free-standing (201) slab of antipolar orthorhombic (Pbca) HfO2 with 8 cation layers, orientation given in the axes of a 10.0 × 5.2 × 5.0 Å cell, both faces clean; r2SCAN+rVV10 (remark: not checked against measurements); layer-resolved ECoN averaged over both slab faces, cation layer 1 from the surface 4.9; layer-resolved ECoN averaged over both slab faces, cation layer 2 from the surface 6.6; layer-resolved ECoN averaged over both slab faces, cation layer 3 from the surface 6.9; layer-resolved ECoN averaged over both slab faces, cation layer 4 from the surface 6.8
isolated slab with 8 metal-atom layers built from bulk P21/c ZrO2 in the (110) orientation, biaxially strained by +3%, no adsorbates; r2SCAN+rVV10 (remark: not checked against measurements); layer-resolved ECoN averaged over both slab faces, cation layer 1 from the surface 5.2; layer-resolved ECoN averaged over both slab faces, cation layer 2 from the surface 6.2; layer-resolved ECoN averaged over both slab faces, cation layer 3 from the surface 6.4; layer-resolved ECoN averaged over both slab faces, cation layer 4 from the surface 6.5
a free-standing (010) film of 6 cation layers cut from polar orthorhombic (Pca21) Hf0.5Zr0.5O2, polar axis c, Hf and Zr in alternate planes, with 1 HCl taken up on each face per 27 Å² cell; r2SCAN+rVV10 (remark: not checked against measurements); layer-resolved ECoN averaged over both slab faces, cation layer 1 from the surface 6.3; layer-resolved ECoN averaged over both slab faces, cation layer 2 from the surface 6.8; layer-resolved ECoN averaged over both slab faces, cation layer 3 from the surface 6.8
a free-standing (0001) film of 5 cation layers cut from α (corundum, R-3c) Al2O3, indexed on a 4.8 × 4.8 × 13.0 Å cell, bare; r2SCAN+rVV10 (remark: not checked against measurements); layer-resolved ECoN averaged over both slab faces, cation layer 1 from the surface 4.3; layer-resolved ECoN averaged over both slab faces, cation layer 2 from the surface 5.9; layer-resolved ECoN averaged over both slab faces, cation layer 3 from the surface 5.7
β-Ga2O3(010) slab in vacuum (10 cation layers, bulk space group C2/m), hkl in the 12.2 × 3.0 × 5.8 Å cell setting, 3 HF/69 Å² adsorbed on each face; r2SCAN+rVV10 (remark: not checked against measurements); layer-resolved ECoN averaged over both slab faces, cation layer 1 from the surface 4.1; layer-resolved ECoN averaged over both slab faces, cation layer 2 from the surface 4.9; layer-resolved ECoN averaged over both slab faces, cation layer 3 from the surface 4.9; layer-resolved ECoN averaged over both slab faces, cation layer 4 from the surface 4.9; layer-resolved ECoN averaged over both slab faces, cation layer 5 from the surface 4.9
10-cation-layer rutile (P42/mnm) TiO2(001) slab in vacuum, 2×2 lateral supercell (A = 84 Å²), top and bottom surfaces each carrying 2 NH3; r2SCAN+rVV10 (remark: not checked against measurements); layer-resolved ECoN averaged over both slab faces, cation layer 1 from the surface 4.1; layer-resolved ECoN averaged over both slab faces, cation layer 2 from the surface 4.6; layer-resolved ECoN averaged over both slab faces, cation layer 3 from the surface 5.5; layer-resolved ECoN averaged over both slab faces, cation layer 4 from the surface 5.5; layer-resolved ECoN averaged over both slab faces, cation layer 5 from the surface 5.7